When an O atom (neighbours Ga at 1.85 Å (which has 4 O), Ga at 1.90 Å (4 O), Ga at 1.92 Å (5 O); 3.09 Å from the defect) at an O vacancy holding one H (charge -1; as H on metal; the missing O was bonded to 3 Ga; nearest metals Ga at 1.8 Å, Ga at 1.8 Å, Ga at 2.6 Å, Ga at 3.4 Å and Ga at 3.5 Å) in indium gallium oxide (amorphous, 1 In per 5 Ga) is calculated with r2SCAN ΔSCF (remark: not checked against measurements; a learned potential made the glass; metals trap two of the electrons, and in HSE06 such forms are almost never as stable as charge +1; includes a lasting rearrangement of the glass; without the cell's charged background, about 0.2 eV higher per unit of positive charge), the O 1s binding energy relative to the average for oxygen in the defect-free film is -0.14 eV.

We ran rev-vdW-DF2 with HSE06 band edges on interstitial Cl in Dy2O3 [Ia-3] (with the pure elements as reservoirs) (remark: a lower state may be missing; the guest may have taken a host atom's site; the guest's 4f shell is frozen; not checked against measurements) and found that its formation energy (EF = Eg/2) is 1.20 eV.

We ran DFT-r2SCAN on an Al atom (bonded to 1 F at 1.71 Å and 3 O at 1.75 to 1.79 Å; bonded to the added F; 3.5 Å into the amorphous Al2O3 from the electrode's outer plane) at interstitial F (2.0 Å into the amorphous Al2O3 from the electrode's outer plane) in a stack of amorphous Al2O3 between TaN(001) electrodes with 4.8 more O per nm² (remark: one small model of the interface; the stack has a lower, rebuilt form) and found that its q_Bader(Al) in the ground state is 2.59 e and its number of extra electrons on the core-ionised atom in bands within approximately 1 eV of the Fermi level is 0.01.

We ran PBEsol ΔSCF on r2SCAN+rVV10 geometries on an N atom (bonded to H, C and Si; one of 2 alike) of intact adsorbed SiH2(NHtBu)2 on Ru(0001), with a full layer of H in fcc hollows (coverage 0.63 per nm²) (remark: its lab check passed, but had no case like this; at best metastable, as a reacted form is lower) and found that its binding energy of the N 1s photoemission line (zero at the Fermi level, calibrated using one measured line) is 397.93 eV.

When Ta(CH₃O)₄(NH₃)(ads) → Ta(CH₃O)₄(ads) + NH₃(ads) on ε-TaN(10-11) (N termination) is calculated with harmonic transition-state theory on optB88-vdW//rev-vdW-DF2 (remark: the same calculation in rev-vdW-DF2 missed its lab check on barriers), the log10 k_fwd (s⁻¹) at 200 °C is 7.9, the log10 k_fwd (s⁻¹) at 300 °C is 9.1, the log10 k_fwd (s⁻¹) at 400 °C is 9.9 and the log₁₀(k_−1/s⁻¹), reverse step, per site with θ = 1 for each reacting adsorbate, T = 300 °C is -1.4.

When the removal of one surface atom as SnF4(g) on surface obtained from bare rutile SnO₂(110) by removing 4.7 O per nm² and incorporating 2 F for every O lost (lateral cell area of 1.29 nm²) is calculated with rev-vdW-DF2//r2SCAN+rVV10 (remark: not checked against measurements; an upper bound; sensitive to the slab's thickness), the removal energy at the easiest site found, with any ligands taken from the surface is 5.76 eV.

We ran LAK ΔSCF on r2SCAN geometries on an O atom (neighbours Ga at 1.93 Å (which has 3 O), Zn at 1.96 Å (4 O), In at 2.13 Å (5 O), Zn at 2.25 Å (5 O); 3.06 Å from the defect) at an O vacancy (charge 0; the missing O was bonded to 2 Ga and 1 Zn; nearest metals Ga at 1.5 Å, Ga at 1.7 Å, Zn at 2.0 Å, Zn at 3.5 Å and Ga at 3.6 Å) in amorphous phase of In-Ga-Zn-O with 1:1:2 cation stoichiometry (remark: not checked against measurements; a learned potential made the glass) and found that its O 1s binding energy relative to the average for oxygen in the defect-free film is -0.20 eV.

When the fluorinated anatase TiO₂ (101) surface bearing 5.2 terminal F/nm² and 5.2 bridging F/nm², after 0.9 O/nm² were each substituted by 2 F (lateral cell area of 1.16 nm²) is calculated with HSE06//r2SCAN+rVV10 (remark: a rebuilt layer, which a real surface needn't reach), the valence band maximum of the slab's upper half relative to vacuum is -10.19 eV and the E_CBM − E_vac for the slab's top half is -6.22 eV.

We ran DFT-HSE06 on a N atom occupying an O lattice site paired with an Al atom occupying a Ge lattice site in rutile germanium(IV) oxide [P4₂/mnm, #136] (charge +1, spin 1/2, about C1 symmetry, nucleus: O with 1 N at 1.42 Å, 1 Al at 1.97 Å and 1 Ge at 2.03 Å, 1.42 Å from the atom with the most spin) (remark: this charge is never the stable one) and found that its p-orbital spin population in the atom's PAW sphere is 0.044 electrons.

When the band of the Ga-O stretch of OH bonded to Ga (one mode per cell) at the reacting site before the step O-SiH2(NHtBu)* + H2O → O-SiH2(OH)* + tBuNH2 (earlier: SiH2(NHtBu)2 binds at O-H and loses NHtBu as tBuNH2) on amorphous InGaZnO4 with 6.9 OH per nm² (1.2 nm² cell) is calculated with DFT-PBEsol (remark: one small patch, and a learned potential made the glass), the ⟨d⟩ of the stretching bonds is 1.828 Å.

When an O atom (neighbours Zn at 1.94 Å (which has 4 O), Zn at 1.97 Å (5 O), In at 2.04 Å (6 O)) in amorphous phase of In-Ga-Zn-O with 2:2:1 cation stoichiometry (pristine, quenched model 8, 1 eV broadening, energies calibrated against the measured ZnO peak) is calculated with LAK with a full core hole on r2SCAN geometries (remark: not checked against measurements; a learned potential made the glass), the absolute height of the 1st of 5 peaks in the oxygen K-edge absorption spectrum is 0.80 Mb, the O K-edge absorption cross section at the 2nd of 5 peaks is 0.72 Mb, the O K-edge XANES peak cross-section (peak 3 of 5) is 0.63 Mb, the O K-edge XAS peak cross-section (peak 4 of 5) is 0.61 Mb and the O K-edge XAS peak cross-section (peak 5 of 5) is 0.47 Mb.

When the gas-phase reaction Hf(MeCp)2(CH3)2 + SiH(NH2)3 → HfH(MeCp)2(CH3) + Si(CH3)(NH2)3 (second reactant: a molecular model of a hydride on nitride; surface modeled: silicon nitride) is calculated with ωB97X-D3(BJ), the Si–H interatomic distance for the bond undergoing reaction in the second reactant is 1.49 Å, the MBO(Si–H) for the reacting bond in the second reactant is 0.95 and the q_Hirshfeld(Si) in reactant 2 is 0.42 e.

When interstitial Pt in MoP [P-6m2] is calculated with optB86b-vdW on r2SCAN geometries (remark: not checked against measurements), the dissolution energy of Pt, referenced to bulk Pt is 5.49 eV.

We ran DFT-r2SCAN on vacancy-assisted Sb migration in pentatitanium trisilicide [P6₃/mcm, #193] (Sb substituting for Ti together with an Ti vacancy as the initial state, whose lowest-energy solute-vacancy complex places Sb on an Si site) and found that its Sb magnetic moment at the saddle point is 0 μ_B, its transition-state relaxation volume is 8.7 Å3, its minimum Sb-Si distance at the transition state is 2.64 Å and its minimum Sb-Ti distance at the transition state is 2.71 Å.

We ran RPBE on rescaled r2SCAN geometries on a free-standing (001) nanofilm (thickness 2.95 nm) of niobium monoarsenide [I4₁md, #109] (non-symmetric slab, 20 layers of atoms, niobium-terminated upper face decorated with ordered nitrogen adatoms (8.3 nm⁻²), at 300 K, current parallel to the less resistive <100> axis in the film plane) (remark: not checked against measurements) and found that its ballistic conductance per unit width is 8.39 G₀/nm, its ballistic conductance per unit area is 0.219 ×10¹⁵ S/m², its bulk-normalized ballistic conductance per area is 4.09, its conductivity relative to bulk at the same constant relaxation time is 3.33 and its ballistic conductance relative to the clean film along the same crystal direction is 1.16.

We ran RPBE//rev-vdW-DF2 on SiH2SiH2 adsorbed on Si-terminated Mo3Si(110) precovered with 17.7 F per nm² (1.35 nm² cell) (remark: the same calculation in rev-vdW-DF2 missed its lab check on clean surfaces; the surface itself rearranges; only a state on top of the layer, and a chemisorbed one may have been missed) and found that its formation energy (reference species: SiH₄(g), H₂(g)) is 2.19 eV.

When the aqueous oxidation of the Si-Si bond of Si(SiH3)2F-SiH3 (a cluster model of silicon) by H2O2 with NH3 (3 further explicit waters, etchant at 1 mol/L, its parts already together, multistep oxidation) is calculated with r2SCAN-D4/SMD//B3LYP-D4 (remark: this method missed its lab check; in ωB97M-V/SMD it lies below a neighboring minimum, so is no barrier from that side), the Gibbs free energy difference ΔG at 25 °C of transition state 1 (Si-O formation accompanied by H transfer) with respect to the sum of the isolated reactants is 20.5 kJ mol⁻¹.

We ran DFT-r2SCAN on ruthenium monosilicide [Pm-3m, #221] (uniaxial tension along [111] superimposed on a constant hydrostatic pressure of 8 GPa, other stress components relaxed, stress and strain relative to the hydrostatic state) (remark: not checked against measurements; in r2SCAN an instability sets in before the peak) and found that its ideal strength in tension (first peak of the true stress vs. strain curve) is 25.5 GPa and its engineering strain corresponding to the ideal tensile strength is 22.5 %.

We ran HSE06//r2SCAN+rVV10 on tetragonal SrTiO₃(001) with TiO₂ termination, initially bare, after uptake of 5.0 HCl/nm² (lateral cell area of 1.21 nm²) (remark: a rebuilt layer, which a real surface needn't reach) and found that its modification-induced vacuum level shift, measured against the potential deep inside the slab is 1.38 eV.

When the gas-phase reaction Cr(PF3)5 → Cr(PF3)4 + PF3 is calculated with a collision-limit estimate on ωB97M(2)//PBE0-D3(BJ) (remark: not checked against measurements), the upper limit of log10 k∞ (k∞ in s⁻¹) at 200 °C is -1.4, the upper limit of log10 k∞ (k∞ in s⁻¹) at 300 °C is 2.2 and the upper limit of log10 k∞ (k∞ in s⁻¹) at 400 °C is 4.7.

We ran LDA + Landauer transport on Mn substituting for Ru at the Σ9 (221)[1-10] symmetric tilt grain boundary in CsCl-type RuAl (3.75 solute atoms per nm²) (remark: the same calculation in r2SCAN missed its lab check on pure metals' clean boundaries; what a magnetic solute adds depends strongly on the functional; may not be converged) and found that its ΔRA relative to the clean boundary is 0.383 fΩ m², its Sharvin-corrected specific resistance is 1.20 fΩ m², its average probability of electron reflection is 62.3 % and its Landauer G/A is 0.5196 ×10¹⁵ S/m².

When a W atom (bonded to 6 C) of intact adsorbed W(CO)6 on fluorinated monoclinic HfO2(-111), with 18.3 F per nm² (coverage 0.76 per nm²) is calculated with r2SCAN+rVV10 (remark: the surface is metastable, as it has a lower form; a bond of the surface opens), the shortest W–C bond length is 1.99 Å, the largest bond length d(W–C) is 2.07 Å and the vertical distance above the highest heavy atom of the adsorbate-free surface is 2.7 Å.

We ran rev-vdW-DF2 on the AbbA BccB stacking configuration of a parallel GaS bilayer (compressed along the stacking direction at 8 GPa, stacking written bottom first, anions in caps) (remark: not checked against measurements) and found that its VBM relative to the vacuum level above is -5.744 eV and its vacuum-aligned CBM (top-side vacuum reference) is -4.129 eV.

When an adsorbed F atom on suspended monolayer MoS₂ (2H phase) under 2% biaxial compression is calculated with dielectric-dependent range-separated hybrid r2SCAN (remark: such values missed their lab check), the (+1/0) CTL above the VBM is 0.98 eV, the (+1/0) CTL below the CBM is 2.03 eV, the Fermi-level position of the +1/0 charge-state transition, with the vacuum level as zero is -5.59 eV, the (0/−1) CTL above the VBM is 1.63 eV, the (0/−1) CTL below the CBM is 1.39 eV and the Fermi-level position of the 0/-1 charge-state transition, with the vacuum level as zero is -4.95 eV.